Computed values

| crystal | space group | case | theory | remark | workfunction [eV] |
|---|---|---|---|---|---|
| CaLa4N4 | I4/m | (101) surface, 8.9 Å film | WC | - | 0.66 |
| OsTlOCl₄ | - | nanosheet | DFT-r2SCAN | - | 6.70 |
| (100)-oriented TiSnSb surface | Fddd | 8.2 Å thin film | DFT-r2SCAN | - | 4.27 |
| Mo₂STe₃ | - | tellurium-site arsenic (site 2 of 3) in a sheet, 1/18 substitution | SOGGA | doubtful | 5.16 |
| (101)-oriented TiTaSi surface | P4/nmm | 9.6 Å thin film | DFT-HSE06 | - | 3.30 |
| (110)-oriented ZrTiCoPd surface | P4mm | 6.3 Å thin film | DFT-PBEsol | - | 3.96 |
| (100)-oriented Cu₈Ge surface | I4/mmm | 7.6 Å thin film | mBEEF | - | 4.50 |
| (100)-oriented Ti₂Ga₅ surface | P4/mbm | 13.6 Å thin film | DFT-r2SCAN | - | 3.92 |
| NiTa₂S₆ | - | neutral tantalum vacancy in a sheet, 27-atom simulation cell | SOGGA | doubtful | 5.09 |
| (110)-oriented Hf₂CuGa surface | Fm-3m | 9.2 Å thin film | DFT-HSE06 | - | 4.21 |
| (110)-oriented WCu₄Al₃ surface | P4/mmm | 9.7 Å thin film | DFT-r2SCAN | - | 4.45 |
| (100)-oriented ScRuNiSi₂ surface | I-4m2 | 7.7 Å thin film | optPBE-vdW | - | 4.62 |
| Sr6RhSb2 | P-62m | (10-10) surface, 7.5 Å film | HSE03 | - | 2.54 |
| (100)-oriented NbSe₄ surface | P4/mcc | 11.8 Å thin film | DFT-HSE06 | - | 5.50 |
| (110)-oriented Nb₂VMo surface | F-43m | 8.9 Å thin film | DFT-r2SCAN | - | 4.50 |
| Zr5In3 | Fmmm | (110) surface, 7.6 Å film | r²SCAN+rVV10 | - | 4.25 |
| CaSc4Ga5 | P4/mmm | (110) surface, 9.5 Å film | r²SCAN+D3(BJ) | - | 3.61 |
| (11-20)-oriented BaCaCu₂Si₂ surface | P-3m1 | 8.2 Å thin film | DFT (LDA) | - | 3.57 |
| (001)-oriented Fe₄Pd₄Ni surface | I4/mmm | 3.6 Å thin film | r²SCAN+rVV10 | - | 4.54 |
| Zr₂MnRh | - | (110) thin film, roughly 11 Å in thickness, outermost Mn sites occupied by Ni | DFT-PBEsol | - | 3.94 |
| (110)-oriented Mg₈La surface | I4/mmm | 6.8 Å thin film | r²SCAN+SOC | - | 3.44 |
| SrAu2ZnSn | I-4m2 | (100) surface, 8.8 Å film | DFT-PBEsol | - | 3.82 |
| Mg4In2N | I41/amd | (110) surface, 7.7 Å film | HISS | - | 3.65 |
| (11-20)-oriented Ge₂Te₃ surface | R-3m | 8.1 Å thin film | DFT-PBEsol | - | 4.82 |